We ran r²SCAN on Mo at the Hf position (MoHf) in monoclinic HfO2 (charge state +2) and found that its separation between molybdenum and its 7th closest neighboring oxygen atom is 2.23 Å and its bond-stretching force constant k between Mo and its 7th closest O atom is -2.3 eV/Å². We ran r²SCAN on Mo at the Ga position (MoGa) in α-Ga2O3 (charge state +3) and found that its Mo-O bond length (3 nearest O atoms) is 1.81 Å, its harmonic molybdenum–oxygen stretch constant for the 3 closest oxygen atoms is 20.4 eV/Å², its 4th to 6th shortest Mo–O interatomic distance is 2.04 Å and its Mo–O stretching force constant for the 4th to 6th nearest O atoms is 4.3 eV/Å².